DFT results

Formula; Space group; System; Functional; Remark; Result
Fm-3m CrN(100) on F-43m CdS(100); -; -; r2SCAN+rVV10; -; "separation work 0.983 J/m^2; closest atomic contact across the interface 2.27 Å; interface dipole (ID) -0.0535 eV"
Y5Si3; P63/mcm; partner: MgO(001), face: (1 0 0); r²SCAN; -; "r2SCAN-calculated adhesion work W_adh at the interface with MgO(001) 0.53 J/m^2; W_adh/(2γ_film) on MgO(001) calculated with r²SCAN 0.19"
fcc Rh(111)/monoclinic TaSb2(10-1) stack; -; -; r2SCAN+rVV10; -; "separation work 2.57 J/m^2; closest atomic contact across the interface 2.45 Å; contact potential difference (CPD) 0.323 eV"
cubic C(110)/rhombohedral GeTe(11-20) heterostructure; -; -; r2SCAN+rVV10 with HSE06 band edges; -; "hole barrier from the film into the substrate -1.33 eV; electron barrier from the substrate into the film 3.27 eV"
I41md NbP(101) on I41/amd ZrSiO4(100); -; -; r2SCAN+rVV10; -; "closest atomic contact across the interface 2.09 Å; interface dipole (ID) 0.126 eV"
R-3m Pt2Te3(0001) on Fm-3m Ir(110), fit 3; -; -; r2SCAN+rVV10; -; "separation work 2.22 J/m^2; closest atomic contact across the interface 2.48 Å; contact potential difference (CPD) -0.460 eV"
rhombohedral RbNdO2(10-14)/cubic SrTiO3(110) heterostructure; -; -; r2SCAN+rVV10 with HSE06 band edges; 4f levels left out; "hole barrier from the film into the substrate 0.801 eV; electron barrier from the substrate into the film 2.25 eV"
rhombohedral RbSmS2(10-11)/rhombohedral SrCN2(01-12) heterostructure, fit 2; -; -; r2SCAN+rVV10 with HSE06 band edges; 4f levels left out; "hole barrier from the film into the substrate 0.000308 eV; electron barrier from the substrate into the film -1.32 eV"
tetragonal Ag4SiO4(111)/ferroelectric orthorhombic HfO2(110) heterostructure; -; -; r2SCAN+rVV10 with HSE06 band edges; -; "hole barrier from the film into the substrate 1.05 eV; electron barrier from the substrate into the film -3.20 eV"
cubic RuAl(110)/tetragonal Hf2Ge(211) stack, fit 2; -; -; r2SCAN+rVV10; -; "separation work 4.14 J/m^2; closest atomic contact across the interface 2.29 Å; contact potential difference (CPD) 0.581 eV"
fcc Ag(100)/cubic Gd2O3(110) stack; -; -; r2SCAN+rVV10; this method failed a lab check: work of separation; separation work 0.887 J/m^2
monoclinic Ga2O3(100)/tetragonal AgIn5Se8(001) stack; -; -; r2SCAN+rVV10; -; "separation work 0.376 J/m^2; closest atomic contact across the interface 2.50 Å; interface dipole (ID) -0.0358 eV"
TaN(10-10) (P-6m2)/fcc Al(111) stack; -; -; r2SCAN+rVV10; -; "separation work 1.75 J/m^2; closest atomic contact across the interface 1.90 Å; contact potential difference (CPD) 1.37 eV"
Ta(110) on LaOBr(001) (matlockite structure); -; -; r2SCAN+rVV10; this method failed a lab check: a work of adhesion's change between two substrates; "ideal work of separation (W_sep) 0.520 J/m^2; W_ad (capped at 2γ_metal) 0.521 J/m^2; contact angle 145 °"
HfC on BP(110); -; -; r2SCAN with HSE06 band edges; "this method failed a lab check: a barrier's change between two contacts on one III–V crystal; this method failed a lab check: a barrier's change between two nitrides or other such compounds on Si or Ge"; "n-type barrier height 1.24 eV; p-type barrier height 0.708 eV"
Fm-3m Co2FeAl(110) on Fd-3m Si(110); -; -; r2SCAN+rVV10; -; "closest atomic contact across the interface 2.21 Å; interface dipole (ID) -0.0336 eV"